Simulation summary

## amorphous In-Ga-Zn oxide (In:Ga:Zn = 2:1:3), Zn atom (bonded to 4 O; 3.55 Å from the defect) at an O vacancy with one H 3.6 Å away (charge -1; as H on metal; the missing O was bonded to 1 In, 2 Ga and 1 Zn; the metals nearest to the vacant site are Ga at 1.3 Å, In at 1.7 Å, Zn at 2.7 Å, Ga at 3.1 Å and Zn at 3.3 Å)
r²SCAN results
remark: such values missed their lab check; a learned potential made the glass; metals trap two of the electrons, and in HSE06 such forms are almost never as stable as charge +1; the sign means little, as η is near 1
zinc-67 quadrupolar coupling C_Q: 12.5 MHz
EFG asymmetry parameter η: 0.91

## amorphous In-Zn-O with In:Zn = 1:2, Zn atom (bonded to 4 O; 3.43 Å from the defect) at interstitial H (charge -1; as a hydroxyl; nearest metals Zn at 2.5 Å, Zn at 2.7 Å, In at 2.8 Å, Zn at 2.8 Å and In at 3.1 Å)
HSE06 on r2SCAN geometries results
remark: such values missed their lab check; a learned potential made the glass; it may ionize in a larger cell; metals trap two of the electrons, and in HSE06 such forms are almost never as stable as charge +1; includes a lasting rearrangement of the glass
zinc-67 quadrupolar coupling C_Q: 21.8 MHz

## amorphous Ga-Zn-O with Ga:Zn = 1:2, Zn atom (neighbours O at 1.96, 2.01 and 2.05 Å; H at 1.70 Å; nearest metal Zn at 2.90 Å; 1.7 Å from the defect) at an O vacancy holding two H (charge 0; as two H on metals; the missing O was bonded to 4 Zn; nearest metals Zn at 1.6 Å, Zn at 1.8 Å, Zn at 2.3 Å, Zn at 2.6 Å and Zn at 3.4 Å)
r²SCAN results
remark: such values missed their lab check; a learned potential made the glass
zinc-67 quadrupolar coupling C_Q: 15.7 MHz
EFG asymmetry parameter η: 0.65

## amorphous phase of In-Ga-Zn-O with 5:1:6 cation stoichiometry, Zn atom (bonded to 4 O; 2.04 Å from the defect) at an O vacancy holding two H (charge +2; as one H on metal and a hydroxyl; the missing O was bonded to 4 Zn; nearest metals Zn at 1.9 Å, Zn at 1.9 Å, Zn at 2.0 Å, Zn at 2.0 Å and Ga at 3.6 Å)
LAK on r2SCAN geometries results
remark: such values missed their lab check; a learned potential made the glass
zinc-67 quadrupolar coupling C_Q: 38.0 MHz

## amorphous Ga-Zn-O with Ga:Zn = 1:5, Zn atom (bonded to 4 O; 3.68 Å from the defect) at an O vacancy (charge +2; the missing O was bonded to 1 Ga and 2 Zn; nearest metals Ga at 1.8 Å, Zn at 2.1 Å, Zn at 2.5 Å, Zn at 3.2 Å and Zn at 3.6 Å)
r²SCAN results
remark: such values missed their lab check; a learned potential made the glass
zinc-67 quadrupolar coupling C_Q: -26.0 MHz
EFG asymmetry parameter η: 0.66

## amorphous In-Ga-Zn oxide (In:Ga:Zn = 1:4:1), Zn atom (bonded to 5 O at 1.89 to 2.34 Å), defect-free, quenched sample 5
r²SCAN results
remark: such values missed their lab check; a learned potential made the glass
zinc-67 quadrupolar coupling C_Q: -27.0 MHz
EFG asymmetry parameter η: 0.77

## amorphous In-Zn oxide (In:Zn = 1:3), Zn atom (bonded to 4 O; 3.76 Å from the defect) at an O vacancy (charge +2; the missing O was bonded to 4 Zn; nearest metals Zn at 1.9 Å, Zn at 2.1 Å, Zn at 2.4 Å, Zn at 2.9 Å and Zn at 2.9 Å)
LAK on r2SCAN geometries results
remark: such values missed their lab check; a learned potential made the glass
zinc-67 quadrupolar coupling C_Q: -12.3 MHz

## amorphous In-Zn-O with In:Zn = 1:5, Zn atom (bonded to 4 O; 3.93 Å from the defect) at interstitial H (charge -1; as H on metal; nearest metals Zn at 1.7 Å, Zn at 1.7 Å, Zn at 2.9 Å, Zn at 3.1 Å and Zn at 3.2 Å)
HSE06 on r2SCAN geometries results
remark: such values missed their lab check; a learned potential made the glass; usually not the lowest form at this charge
zinc-67 quadrupolar coupling C_Q: 19.3 MHz

## amorphous Ga-Zn-O with Ga:Zn = 1:1, Zn atom (bonded to 4 O; to 5 O without the defect; 1.83 Å from the defect) at an O vacancy (charge 0; the missing O was bonded to 1 Ga and 3 Zn; nearest metals Zn at 1.4 Å, Zn at 1.8 Å, Zn at 2.1 Å, Ga at 2.2 Å and Ga at 3.5 Å)
LAK on r2SCAN geometries results
remark: such values missed their lab check; a learned potential made the glass; the sign means little, as η is near 1
zinc-67 quadrupolar coupling C_Q: -10.1 MHz

## amorphous phase of In-Ga-Zn-O with 5:1:3 cation stoichiometry, Zn atom (bonded to 4 O; 2.81 Å from the defect) at interstitial H (charge -1; as a hydroxyl; nearest metals Zn at 2.5 Å, Zn at 2.8 Å, In at 2.8 Å, In at 2.8 Å and Zn at 2.8 Å)
LAK on r2SCAN geometries results
remark: such values missed their lab check; a learned potential made the glass; it may ionize in a larger cell; metals trap two of the electrons, and in HSE06 such forms are almost never as stable as charge +1; includes a lasting rearrangement of the glass
zinc-67 quadrupolar coupling C_Q: 22.7 MHz

## amorphous In-Zn-O with In:Zn = 1:1, Zn atom (bonded to 4 O; 3.74 Å from the defect) at an O vacancy holding one H (charge -1; as H on metal; the missing O was bonded to 1 In and 2 Zn; nearest metals Zn at 1.7 Å, Zn at 1.9 Å, In at 2.1 Å, Zn at 3.3 Å and Zn at 3.5 Å)
r²SCAN results
remark: such values missed their lab check; a learned potential made the glass; it may ionize in a larger cell; metals trap two of the electrons, and in HSE06 such forms are almost never as stable as charge +1
zinc-67 quadrupolar coupling C_Q: 26.0 MHz
EFG asymmetry parameter η: 0.81

## amorphous-phase InGaZnO4, Zn atom (with a share of the trapped electrons; neighbours O at 1.98, 2.01 and 2.10 Å; nearest metal Ga at 2.50 Å; 1.64 Å from the defect) at an O vacancy with one H 2.2 Å away (charge -1; as H on metal; the missing O was bonded to 1 Ga and 2 Zn; the metals nearest to the vacant site are Zn at 1.6 Å, Ga at 1.7 Å, Zn at 1.7 Å, Zn at 2.7 Å and Zn at 3.3 Å)
r²SCAN results
remark: such values missed their lab check; a learned potential made the glass; it may ionize in a larger cell; metals trap two of the electrons, and in HSE06 such forms are almost never as stable as charge +1
zinc-67 quadrupolar coupling C_Q: 10.2 MHz
EFG asymmetry parameter η: 0.76